DFT results

Lu,Nb-codoped polar orthorhombic HfO2 (Pca2₁) with 6.25% Lu and 6.25% Nb on the cation sites, stress-free, one quasi-random Hf28Lu2Nb2O64 cell, uniform polarization reversal through the tetragonal structure / r²SCAN+rVV10 / transition-state volume per cation 33.39 Å3 / calculated band gap (at the transition state) 3.67 eV
pair of neutral He and Ar atoms in vacuum, lowest electronic state found, head-on collision, by centre-of-mass energy / scalar-relativistic MP2 (remark: the same calculation in r2SCAN missed its lab check on noble gases' repulsion below 80 eV) / distance of closest approach at 1 eV 1.872 Å / distance of closest approach at 3 eV 1.576 Å / distance of closest approach at 10 eV 1.226 Å / distance of closest approach at 30 eV 0.864 Å / distance of closest approach at 100 eV 0.548 Å / distance of closest approach at 300 eV 0.359 Å
the gas-phase ion-pair formation e⁻ + SiH3(NHtBu) → SiH2(NHtBu)⁺ + H⁻ + e⁻ / ωB97M-V//ωB97X-D3(BJ) (remark: not checked against measurements) / thermochemical reaction threshold ΔE(0 K) 9.19 eV
amorphous SiO2 with 4.1 OH per 100 Å² of surface, reaction O-H* + Hf(MeCp)2Me(OMe) → O-Hf(MeCp)2Me* + MeOH (Hf(MeCp)2Me(OMe) = methoxo(methyl)bis(methylcyclopentadienyl)hafnium) at a full inhibitor layer of acetic acid (bound by AcOH + OH* → C2H3O2* + H2O; 3.4 per nm²), 1.45 nm² cell / ωB97M-V//r²SCAN+rVV10 (remark: not checked against measurements; a spectator ligand has slipped on or left its metal; from a constrained structure, not a true saddle; one patch of a glass that a learned potential made; the slab has a lower form) / transition-state energy relative to the separated reactants 1.09 eV / energy barrier with respect to the adsorbed state 2.07 eV / ΔETS, inhibited minus uninhibited surface, each at its best site 2.01 eV
gaseous TiClBr2, name: dibromochlorotitanium / binary-encounter-Bethe (BEB) theory on Hartree-Fock orbitals with an ωB97M-V threshold (remark: not checked against measurements; its ionization threshold is unsure; Hartree-Fock's electronic state may differ from DFT's) / electron-impact ionization rate constant (Maxwellian EEDF, Te = 2 eV) 4.3e-16 m³/s / electron-impact ionization rate constant (Maxwellian EEDF, Te = 3 eV) 3.5e-15 m³/s / electron-impact ionization rate constant (Maxwellian EEDF, Te = 5 eV) 2.2e-14 m³/s / electron-impact ionization rate constant (Maxwellian EEDF, Te = 10 eV) 1.1e-13 m³/s
Zn(C2H5)(acac) adsorbed on Ir(111), acac: acetylacetonate / detailed balance with unit sticking on r²SCAN+rVV10//rev-vdW-DF2 (remark: the same calculation in rev-vdW-DF2 missed its lab check on binding energies) / log10(k_des/s⁻¹) at 200 °C -14.2 / log10(k_des/s⁻¹) at 300 °C -8.2 / log10(k_des/s⁻¹) at 400 °C -3.9
orthorhombic HfSi (hafnium monosilicide) (space group No. 62), anti-site disordering, long-range order parameter 0.75, where 1 is ordered and 0 random, atoms at rest, averaged over directions / LDA + Kubo-Greenwood on PBEsol geometries (remark: not checked against measurements; spin-orbit coupling, which is left out, would probably raise it; the lattice partly rebuilt itself on relaxing; a cell changed shape, which a film might not allow) / residual resistivity ρ0 177 μΩ·cm
clean Ru(0001), bis(ethylcyclopentadienyl)ruthenium adsorbed on a full inhibitor layer of CF3COOH (bound by CF3COOH → C2O2F3* + ½ H2; 6.3 per nm²), 1.57 nm² cell / r²SCAN+rVV10 / closest H···F contact, H of the molecule to F of an inhibitor 2.36 Å / height of the precursor's Ru relative to the undisturbed layer's topmost non-H atom 3.6 Å / net Bader charge of the adsorbed molecule 0.37 e
the gas-phase dissociative electron attachment e⁻ + AlMe(NEt2) → AlMe + NEt2⁻ / PBE0-D3(BJ)//ωB97X-D3(BJ) (remark: not checked against measurements) / thermochemical reaction threshold ΔE(0 K) 1.77 eV
single Ru adatom on Co(0001) with Cr in a quarter of its top layer / RPBE (remark: the same calculation in r2SCAN+rVV10 missed its lab check on metal adatoms; functionals disagree on its spin; the added element's arrangement is assumed) / adatom adsorption energy, E_ads = E(slab+atom) − E(slab) − E(atom) -4.568 eV
vacuum-separated ZrO2 (011) slab containing 12 cation planes and constructed from the non-centrosymmetric orthorhombic structure (space group Pca2_1), polar axis c, with 1 × (OH⁻ added on the positive face and H⁺ added on the negative face) per 38 Å² cell / r²SCAN+rVV10 (remark: not checked against measurements) / average metal–oxygen bond distance for O bonded to 2 cations at the positively poled surface 1.99 Å / ⟨q_Bader⟩ of O_2c at the positive polar surface -1.26 e / average metal–oxygen bond distance for O bonded to 3 cations at the positively poled surface 2.11 Å / ⟨q_Bader⟩ of O_3c at the positive polar surface -1.30 e / avg. OH–cation bond length (OH bound to 1 cation, positive polar face) 1.94 Å / mean q_Bader of OH bound to 1 cation (P+ surface) -0.64 e
clean (001) face of TiSi2 in the C54 structure, O atom (bonded to 2 Si and Ti of the surface) of reacted NO (split into N (on Si and Ti) and O (on Si and Ti)), coverage 0.64 per nm² / r²SCAN on r²SCAN+rVV10 geometries (remark: the thin slab distorts; the surface is metastable, as it has a lower form; other products may be lower) / ground-state QTAIM charge of O -1.63 e / final-state Bader charge of O, including the core-hole charge -1.02 e / Bader electrons gained by the adsorbate upon core-hole creation (overestimates the charge transfer) 0.40
Si–N bond-breaking reaction between NH2O⁻ and a cluster mimicking silicon nitride (Si(NH2)3-NH2) under aqueous conditions, 3 further explicit waters, etchant at 1 mol/L, associative path / B3LYP-D4/C-PCM (remark: this method missed its lab check; ωB97M-V's Si-N barriers are far below those from measured etch rates) / Gibbs free energy increase at 25 °C between the two points that define the ωB97M-V barrier 65.3 kJ mol⁻¹
L12 scandium trialuminide (space group No. 221), aluminum-site chromium (CrAl) / DFT (PBEsol) (remark: not checked against measurements) / trace of the relaxation volume tensor 0.0 Å3 / solute local moment 2.8 μB / total magnetization change on defect formation 3.0 μB / minimum dE_f/dε over defect orientations for biaxial tensile strain in the (001) plane -3 meV/% / upper bound over defect orientations of the formation energy change per unit tensile biaxial strain in the (001) plane 6 meV/% / strain derivative of the defect formation energy for uniaxial stress along [100] (tensile strain positive), minimum over defect orientations -5 meV/%
an O vacancy with added 2 F near the interface of amorphous Al2O3 on amorphous InGaZnO4, 2.4 Å into the amorphous InGaZnO4 from interface 1 / HSE06 hybrid DFT (remark: one site in one model; a nearby site is lower; a lower state of another sort isn't counted; a lower structure may be missing; not checked against measurements) / energy change on passivation, atoms exchanged with F2 molecules, Fermi level at midgap of amorphous InGaZnO4 (negative if exothermic) -5.70 eV / passivation reaction energy using 2 HF as the source and giving off H2 (negative for exothermic), with EF at mid-gap of amorphous InGaZnO4 0.11 eV
initially bare Si0.5Ge0.5(100), with buckled dimers (p(2×2)), after adsorbing 3.3 HF per nm², removal of one surface atom as SiF(g), 1.23 nm² cell / RPBE//r²SCAN+rVV10 (remark: not checked against measurements; an upper bound; one random arrangement of the alloy) / lowest removal energy found among the sites, with any ligands supplied by the surface 4.54 eV
P63mc 4H-SiC with 2.78% P occupancy of the Si sublattice (1.3×10²¹ cm⁻³), periodic array of neutral dopants, site beside 4 C (quasi-cubic), at the undoped r2SCAN lattice, site symmetry 3m, no spin-orbit coupling / LAK on r²SCAN geometries (remark: the same calculation in HSE06 missed its lab check; another form is close in energy, and other methods may prefer it; the Fermi level is uncertain) / EF − EV 3.324 eV
ZnInGaO4 (space group R3m), Al on Ga's site, ordered model, neutral, 1e20 defects/cm³ / HSE06 (partly with r²SCAN force constants) + T-matrix and Boltzmann transport (remark: the same calculation in r2SCAN missed its lab check; the real, disordered material conducts heat much less well) / average phonon-defect scattering rate at 0.5 THz 0.0025 ns⁻¹ / average phonon-defect scattering rate at 1 THz 0.039 ns⁻¹ / average phonon-defect scattering rate at 1.5 THz 0.20 ns⁻¹ / average phonon-defect scattering rate at 2 THz 0.64 ns⁻¹ / average phonon-defect scattering rate at 3 THz 5.8 ns⁻¹ / average phonon-defect scattering rate at 4 THz 4.5 ns⁻¹
yttrium-doped Al0.83Sc0.17N, rocksalt phase, doping level 16.7% of cation sites, stress-free, one quasi-random Al32Sc8Y8N48 cell / HSE06 on r²SCAN+rVV10 geometries (remark: this method missed its lab check) / calculated band gap (counting any defect levels) 2.29 eV
the reaction AlH2(N(CH3)2)* → AlH(N(CH3)2)* + H* on Al/Ir-terminated IrAl(110) / RPBE//rev-vdW-DF2 (remark: this method puts whole depositions too far uphill; a bond is so stretched that an adsorbate may be little more than its pieces) / reaction energy with each species adsorbed separately -0.21 eV
HI adsorbed on the Si-terminated NiSi2(111) surface / rev-vdW-DF2 (remark: this method missed its lab check; some starts fell apart, so it may be short-lived) / adsorption energy E_ads (negative = bound) -0.28 eV
aqueous Si–O scission in a SiF3-OSi(OH)3 cluster used to model SiO2 (H2O as the attacking species, H2PO4⁻ as the assisting anion), 3 further explicit waters, etchant at 1 mol/L, associative path / r²SCAN-D4/SMD//B3LYP-D4 (remark: this method missed its lab check; the change with temperature is unreliable; a lower path may exist) / log10 k (Eyring, per bond, k in s⁻¹, 80 °C, 1 M etchant) 5.6 / log10 k (Eyring, per bond, k in s⁻¹, 160 °C, 1 M etchant) 7.1
amorphous HfO2 between TiN(001) electrodes, Ti atom (bonded to 4 N at 1.98 to 2.13 Å; 3.5 Å from the defect's centre; in the electrode's outer plane) at Al on N's site (2.6 Å into the amorphous HfO2 from the electrode's outer plane) in a stack / LAK ΔSCF on r²SCAN geometries (remark: atoms' shifts narrowly missed their lab check; one small model of the interface; the stack has a lower, rebuilt form; includes a wider rearrangement of the stack; atoms move off their sites) / Ti 2p3/2 BE (vs. EF, calibrated to one measured line) 454.37 eV / Ti 2p core-level shift relative to the mean binding energy inside the defect-free electrode -0.69 eV
the reaction SiI2OC(CH3)(CHC(CH3)(O))* → SiIOC(CH3)(CHC(CH3)(O))* + I* on Si-terminated CoSi2(111) / harmonic transition-state theory on RPBE//rev-vdW-DF2 / log₁₀ of the forward rate constant kf (s⁻¹) at 200 °C 11.3 / log₁₀ of the forward rate constant kf (s⁻¹) at 300 °C 11.5 / log₁₀ of the forward rate constant kf (s⁻¹) at 400 °C 11.6 / lg(k_rev/s⁻¹) at 300 °C, site-normalised, unit coverages 9.0
dissociative electron capture by gaseous ZrBr4 to give ZrBr3 + Br⁻ / B2GP-PLYP-D3(BJ)//ωB97X-D3(BJ) (remark: not checked against measurements) / thermochemical reaction threshold ΔE(0 K) 1.09 eV
the reaction CH2C(O)CHCCH* → CH2C(O)CHC* + CH* on Mo(110) / harmonic transition-state theory on r²SCAN+rVV10//rev-vdW-DF2 (remark: the same calculation in rev-vdW-DF2 missed its lab check on barriers) / log₁₀ of the forward rate constant kf (s⁻¹) at 200 °C 4.8 / log₁₀ of the forward rate constant kf (s⁻¹) at 300 °C 6.3 / log₁₀ of the forward rate constant kf (s⁻¹) at 400 °C 7.4 / lg(k_rev/s⁻¹) at 300 °C, site-normalised, unit coverages 1.6
AlBr2I adsorbed on Al-terminated Al3Ta(110) / RPBE//rev-vdW-DF2 (remark: the same calculation in rev-vdW-DF2 missed its lab check on binding energies) / ΔG_ads (harmonic approximation, 200 °C, 10 Pa) -0.16 eV / ΔG_ads (harmonic approximation, 300 °C, 10 Pa) 0.11 eV / ΔG_ads (harmonic approximation, 400 °C, 10 Pa) 0.38 eV
hydrogenated amorphous silicon carbonitride (SiCN:H) with 39% H (modelled as Si36N22C28H54), reaction Si-N + HCl → Si-Cl + H-N of one molecule with one Si-N bond, at one 1.77 Å bond picked as typical, with the attacked Si bonded to 1 N and 3 C, and the leaving N to 3 Si at angles of 113° and 119° to the bond / r²SCAN+rVV10 (remark: the glass is a bond-switching model; the highest of 2 saddles) / calculated Eg(Γ) at the transition state 3.21 eV
amorphous In-Ga-Zn oxide (In:Ga:Zn = 3:2:1), O atom (bonded to 2 In, 1 Ga and 1 Zn at 1.94 to 2.18 Å), defect-free, quenched sample 1 / HSE06 on r²SCAN geometries (remark: such values missed their lab check; a learned potential made the glass) / ¹⁷O quadrupolar coupling constant C_Q -2.59 MHz
aqueous-phase scission of the titanium–oxygen bond in TiF3-OTi(OH)3 (a molecular model for TiO2) by H3PO4, 3 further explicit waters, etchant at 1 mol/L, a path on which the metal first binds the new group / LC-ωPBE-D3(BJ)/SMD//B3LYP-D4 (remark: this method missed its lab check; includes the metal's uptake of water; the metal may hold too few waters; forms with a further bridge, which can be much lower, were left out) / ΔG(separated reactants → reactant complex) at 25 °C -9.3 kJ mol⁻¹ / free energy of TS1 (Ti–O formation with H transfer) relative to the isolated reactants at 25 °C 7.8 kJ mol⁻¹ / relative Gibbs energy of intermediate 1 (bond intact, new group other than H2O on the metal center, 25 °C, separated reactants = 0) -26.4 kJ mol⁻¹ / ΔG(separated reactants → TS2) at 25 °C (H transfer) -14.2 kJ mol⁻¹ / ΔG of the second intermediate vs. separated reactants (bond intact, new ligand other than H2O on the metal, 25 °C) -18.4 kJ mol⁻¹ / Gibbs free energy change from the isolated reactants to transition state 3 (titanium–oxygen bond scission) at 25 °C 10.6 kJ mol⁻¹
short-circuited IrAl/PbTiO3/IrAl (001) heterostructure with Ir-terminated IrAl and with PbTiO3 in the tetragonal P4mm phase, 17 cation planes thick, ending in PbO, CsCl-type IrAl strained to fit the film, abrupt single-domain model / r²SCAN+rVV10 (remark: not checked against measurements) / bulk value of the average out-of-plane cation–anion polar shift 0.41 Å
the reaction BHOCH(CH2N(CH3)2)(CH3)* → dmap* + BH* on Ni(111), dmap: 1-dimethylamino-2-propoxide / optB88-vdW//rev-vdW-DF2 (remark: the same calculation in rev-vdW-DF2 missed its lab check) / transition-state energy relative to the adsorbed reactant 1.31 eV